Simulation summary

r²SCAN on HSE06 geometries run on monoclinic HfO2 (P2_1/c), La–Sc complex (La_{Hf}–Sc_{Hf}), charge -1, spin 1/2, about C1 symmetry, nucleus: Sc with 7 O at 2.03 to 2.63 Å, part of the defect, 2.04 Å from the atom with the most spin (remark: not checked against measurements; this charge is never the stable one) finished: e²qQ/h of ⁴⁵Sc = 13.8 MHz
r²SCAN on HSE06 geometries run on 3C-SiC (F-43m), Sc replacing Si (Sc_{Si}), 3C polytype, charge 0, spin 1/2, about C3v symmetry, nucleus: Sc with 4 C at 2.10 to 2.17 Å, part of the defect, 2.17 Å from the atom with the most spin (remark: not checked against measurements) finished: e²qQ/h of ⁴⁵Sc = -15.6 MHz